Computed values

compound, case, functional, remark, principal ⁶⁹Ga hyperfine value (smallest in size) [MHz], principal ⁶⁹Ga hyperfine value (middle in size) [MHz], principal ⁶⁹Ga hyperfine value (largest in size) [MHz]
alpha-GaN, "fluorine in an interstitial position, charge 0, spin 1/2, about Cs symmetry, nucleus: Ga with 4 N at 1.96 to 1.97 Å, 2.63 Å from the atom with the most spin", HSE, this charge is never the stable one; the isotropic part lacks core polarization, -35.2, -37.6, -38.8